Simulation summary

revTPSS gives Fe4Co5Ni (P4/mmm) (+3% uniaxial strain along [100]) a density of states N(E) averaged over approximately E_F ± 0.2 eV of 0.733 states/eV per atom, a spin polarisation in the vicinity of the Fermi level of -59.16 % and a maximum spin magnetic moment on a single atom of 2.803 μB.

DFT (PBEsol) predicts that V2Ti2HfN5 (Immm, #71) (+1.5% [100]/[001] shear strain) has a density of states N(E) averaged over approximately E_F ± 0.2 eV of 0.626 states/eV per atom, a ΔE vs. the undeformed cell of 1.481 meV/atom and a shear stress of 3.322 GPa.

vdW-DF-C09 gives SnRuSr2O6 (I4/m, #87) (-2.4% uniaxial strain parallel to [100]) (remark: not the ground state) a density of states N(E) averaged over approximately E_F ± 0.2 eV of 0.483 states/eV per atom, a spin polarisation in the vicinity of the Fermi level of -99.14 % and a maximum spin magnetic moment on a single atom of 1.344 μB.

GFN1-xTB (tight binding) predicts that a sheet of NbSeS has a density of states N(E) averaged over approximately E_F ± 0.2 eV of 1.536 states/eV per atom and a mean in-plane stiffness (2D Young's modulus) of 38.35 N/m.

r2SCAN meta-GGA gives a sheet of ReMoS4 a density of states N(E) averaged over approximately E_F ± 0.2 eV of 0.517 states/eV per atom.

revPBE+D3(BJ) gives InAu (P4/mmm, #123) (+2% uniaxial strain parallel to [001]) a density of states N(E) averaged over approximately E_F ± 0.2 eV of 0.282 states/eV per atom, a ΔE vs. the undeformed cell of 3.129 meV/atom and a σ (uniaxial, tension positive) of 2.386 GPa.

DFT (PBE) predicts that Ti2KCP (P4mm, #99) has a density of states N(E) averaged over approximately E_F ± 0.2 eV of 0.307 states/eV per atom.

DFT (PBEsol) gives In3AsSb2 (P3m1, #156) (+1.5% biaxial strain parallel to (0001), zero out-of-plane strain) a density of states N(E) averaged over approximately E_F ± 0.2 eV of 0.047 states/eV per atom, a ΔE vs. the undeformed cell of 4.827 meV/atom and a direction-averaged in-plane stress σ_ip (positive for tension) of 1.537 GPa.

DFT (PBE) predicts that TiBaN2 (P-6m2, #187) has a density of states N(E) averaged over approximately E_F ± 0.2 eV of 0.576 states/eV per atom, a Fermi velocity averaged over the Fermi surface of 2.870 10⁵ m/s, a spin polarisation in the vicinity of the Fermi level of 55.84 % and a maximum spin magnetic moment on a single atom of 0.778 μB.

r2SCAN meta-GGA gives PbSi4C3Ge2 (R3m, #160) (at p = 2 GPa) a density of states N(E) averaged over approximately E_F ± 0.2 eV of 0.143 states/eV per atom.

DFT (PBEsol) predicts that AlRuLa2O6 (P4/mmm, #123) has a density of states N(E) averaged over approximately E_F ± 0.2 eV of 0.354 states/eV per atom.

DFT-LDA predicts that Ni3Au3Mn2 (P-4m2, #115) (cell parameters taken from Mn2Pd3Ni3) (remark: doubtful) has a density of states N(E) averaged over approximately E_F ± 0.2 eV of 0.240 states/eV per atom and a spin polarisation in the vicinity of the Fermi level of 38.21 %.

r2SCAN meta-GGA gives Ir2BaP2 (I4/mmm, #139) a density of states N(E) averaged over approximately E_F ± 0.2 eV of 0.487 states/eV per atom.

DFT-LDA predicts that MoPtSe2Te2 (P-6m2, #187) has a density of states N(E) averaged over approximately E_F ± 0.2 eV of 0.342 states/eV per atom.

revPBE gives TaWMoP3 (P3m1) (+3% uniaxial strain along [0001]) (remark: doubtful: the k-mesh, or the interpolation on it, may be too coarse) a density of states N(E) averaged over approximately E_F ± 0.2 eV of 0.424 states/eV per atom.

DFT (PBEsol) predicts that full-Heusler Fe2MnSi (-1% uniaxial strain parallel to [111]) has a density of states N(E) averaged over approximately E_F ± 0.2 eV of 0.992 states/eV per atom, a Fermi velocity averaged over the Fermi surface of 1.342 10⁵ m/s, a spin polarisation in the vicinity of the Fermi level of 98.07 %, a maximum spin magnetic moment on a single atom of 2.383 μB, a ΔE vs. the undeformed cell of 1.528 meV/atom and a σ (uniaxial, tension positive) of -4.759 GPa.